BiRuBr [P6₃/m, no. 176] | DFT-PBE | heat of formation -0.05 eV per atom
UPtGe [P6₃/mmc, no. 194] | DFT-r2SCAN | heat of formation -0.85 eV per atom
Ba₂AgAuAs₂ [P3̄m1, no. 164] | DFT-HSE06 | heat of formation -0.97 eV per atom
LaAcF₆ [Pmma, no. 51] | r2SCAN+rVV10 | heat of formation -4.57 eV per atom
ScOs₂Ga [Fm3̄m, no. 225] | DFT-PBE | heat of formation -0.07 eV per atom
Li5CuSe3 [P3m1] | r2SCANh | heat of formation -1.24 eV per atom
Sc₂IrO₆ [P4₂/mnm, no. 136] | DFT-r2SCAN | heat of formation -2.42 eV per atom
PbP₂O₆ [P1̄, no. 2] | r2SCAN+rVV10 | heat of formation -2.19 eV per atom
Mn₂Fe₂Co₅Sn [R3̄m, no. 166] | DFT-PBE | heat of formation -0.06 eV per atom
Hf₂Nb₂N₃ [R3̄m, no. 166], no spin | DFT-r2SCAN | heat of formation -1.47 eV per atom
Tl₂RaO₄ [Fd3̄m, no. 227] | DFT-r2SCAN | heat of formation -1.31 eV per atom
praseodymium disilicide [I4₁/amd, no. 141] | DFT-r2SCAN | heat of formation -0.64 eV per atom [expt.: PrSi2 (phase not stated): formation enthalpy -184.5 kJ/mol]
CsNbCl3 [Fd-3m] | r2SCAN+rVV10 | heat of formation -1.59 eV per atom
chromium borate [C2/c, no. 15] | DFT-PBE | heat of formation -2.12 eV per atom
thorium oxyfluoride [P6₃/m, no. 176] | DFT-r2SCAN | heat of formation -4.26 eV per atom [expt.: ThOF2 (phase not stated): formation enthalpy -1665.2 kJ/mol (298 K)]
Rb₂CuC₃ [R3m, no. 160] | DFT-HSE06 | heat of formation 0.30 eV per atom
GdPd₇B [F4̄3m, no. 216] | DFT-r2SCAN | heat of formation -0.51 eV per atom
KBaSb [P6₃/mmc, no. 194] | DFT-r2SCAN | heat of formation -0.89 eV per atom
RbZnAl2P3 [P42/mmc] | DFT-r2SCAN | heat of formation -0.62 eV per atom
Si₂O(SO₄)₃ [R3̄c, no. 167] | DFT-r2SCAN | heat of formation -1.75 eV per atom
Cu₂MnFeS₄ [Pm, no. 6] | DFT-r2SCAN | heat of formation -0.59 eV per atom
Rh₂UO₆ [P4₂/mnm, no. 136] | DFT-PBEsol | heat of formation -1.82 eV per atom
Ho₄Ni₃Bi₄ [P4̄3m, no. 215] | DFT-PBE | heat of formation -0.69 eV per atom
BaGaGe₅ [I4̄m2, no. 119] | DFT-r2SCAN | heat of formation -0.19 eV per atom